Task: estimate the r²SCAN result for IrKO4 (I41/a).
Answer: cell volume per atom 17.0 Å³ per atom

Q: What does r²SCAN give for Zr2Ir2Sn (P4/mbm)?
A: The density ρ is 11.98 g cm⁻³, the cohesive energy is 6.60 eV atom⁻¹ and the Fermi-level density of states is 0.20 per eV per atom.

Q: What does r2SCAN+U give for CuNi4O5 (I4/m)?
A: The density ρ is 6.77 g cm⁻³.

Task: estimate the PBE result for beta-manganese dioxide.
Answer: shear elastic modulus 103.1 GPa and Young's modulus of elasticity 268 GPa

Q: What does r²SCAN give for CuGeMn (F-43m)?
A: The density ρ is 6.74 g cm⁻³, the cohesive energy is 3.75 eV atom⁻¹ and the Fermi-level density of states is 0.22 per eV per atom.

Q: What does r²SCAN give for CaFLiO (P4/nmm)?
A: The cell volume per atom is 11.1 Å³ per atom.

Task: estimate the r2SCAN+rVV10 result for O6Pd2Th (P-31m).
Answer: cell volume per atom 12.8 Å³ per atom

Q: What does HSE06 give for F6LuRb2Tl (P1)?
A: The cell volume per atom is 21.2 Å³ per atom.

Q: What does r2SCAN+rVV10 give for Au2KNaO4 (P2/m)?
A: The magnetization M is 0.00 Bohr magnetons per atom.

Q: What does HSE06 give for anti-Ruddlesden-Popper Ca4OSb2?
A: The calculated band gap is 1.56 eV.

Task: estimate the r²SCAN result for SiTbTi (P4/nmm).
Answer: density ρ 6.26 g cm⁻³ and Fermi-level density of states 0.42 per eV per atom

Q: What does r²SCAN give for CrK2S2 (Immm)?
A: The enthalpy of formation is -1.18 eV atom⁻¹.

Task: estimate the r²SCAN result for BaHgO2 (P-31m).
Answer: enthalpy of formation -1.72 eV atom⁻¹

Task: estimate the r2SCAN+rVV10 result for F8GeSc2 (C2/m).
Answer: enthalpy of formation -3.70 eV atom⁻¹

Q: What does PBEsol give for MgIrB (P6222)?
A: The density ρ is 10.05 g cm⁻³ and the Fermi-level density of states is 0.27 per eV per atom.

Q: What does PBEsol+DMFT at 600 K, paramagnetic give for MnNaNiO4 (P-1) (double counting: following, kelvin: 600)?
A: The paramagnetic bandgap Eg calculated with DMFT is 0.0 eV, the maximum persistent local magnetic moment along one axis in the paramagnetic state (DMFT) is 2.9 μ_B and the largest unscreened (instantaneous) local moment along one axis within DMFT is 3.11 μ_B.

Q: What does HSE06 give for Ba2CuO10Ta3 (P4/mmm)?
A: The calculated band gap is 1.33 eV.

Q: What does r²SCAN give for LaMnSb2 (P4/nmm)?
A: The density ρ is 6.78 g cm⁻³, the E_hull (compound itself excluded from the hull) is 27 meV per atom, the cohesive energy is 3.92 eV atom⁻¹ and the Fermi-level density of states is 0.22 per eV per atom.

Q: What does r2SCAN+rVV10 give for BaF3H (P42/mnm)?
A: The density ρ is 4.80 g cm⁻³, the E_hull (compound itself excluded from the hull) is 82 meV per atom and the cohesive energy is 4.64 eV atom⁻¹.
Experiment gives BaF3H (phase not stated) a density of 4.603 g/cm³.

Q: What does r2SCAN+D4 give for Hg2AuSe2F (C2)?
A: The magnetization M is 0.00 Bohr magnetons per atom.

Q: What does PBE give for KMnRb4S4 (C2/c)?
A: The magnetization M is 0.00 Bohr magnetons per atom.

Q: What does r2SCAN+rVV10 give for NaSe4SiY (P21)?
A: The cell volume per atom is 25.2 Å³ per atom.

Q: What does r²SCAN give for BaCu2La2O6 (I4/mmm)?
A: The cell volume per atom is 14.0 Å³ per atom.

Task: estimate the r2SCAN+rVV10 result for Pt2SSe (P-4m2).
Answer: enthalpy of formation -0.41 eV atom⁻¹

Task: estimate the r2SCAN+U result for CrFO (Pmn21).
Answer: maximum local magnetic moment 2.32 μ_B, net magnetization 0.00 T and ferromagnetic stabilization energy relative to the lowest competing magnetic order -9 meV per magnetic atom

Task: estimate the HSE06 result for Ba2IrVS6 (P-3m1).
Answer: calculated minimum direct band gap 0.75 eV

Task: estimate the r²SCAN result for C15 Ni2Sc.
Answer: magnetization M 0.00 Bohr magnetons per atom

Task: estimate the r2SCAN+U result for dicalcium ferrite (C2/c).
Answer: maximum local magnetic moment 3.74 μ_B, net magnetization 0.00 T and ferromagnetic stabilization energy relative to the lowest competing magnetic order -295.9 meV per magnetic atom
In the lab, Ca2Fe2O5 (Pnma) shows an ordered moment of 4.5 μB (for Fe, 4.2 K).

Task: estimate the r²SCAN result for Cd3CsLiO4 (C2/m).
Answer: density ρ 6.25 g cm⁻³, E_hull (compound itself excluded from the hull) 42 meV per atom and cohesive energy 3.21 eV atom⁻¹

Q: What does r2SCAN+rVV10 give for NaAg2TaTe4 (I-42m)?
A: The calculated difference between the minimum direct gap and the fundamental band gap of the freestanding monolayer is 0.07 eV, the single-layer E_vac − E_VBM (E_vac − EF for a metal) is 5.11 eV, the vacuum level difference across the freestanding monolayer is 0.00 eV, the calculated band gap increase from bulk to freestanding monolayer is 0.25 eV and the net sheet magnetisation of a free-standing layer is 0 μB per nm².

Q: What does PBE give for Rb2SnAs2 (Ibam)?
A: The magnetization M is 0.00 Bohr magnetons per atom.

Q: What does r²SCAN give for cotunnite HfO2 (Pnma)?
A: The enthalpy of formation is -3.73 eV atom⁻¹.
In experiments on HfO2 (phase not stated), the formation enthalpy is -1113.5 kJ/mol (298 K).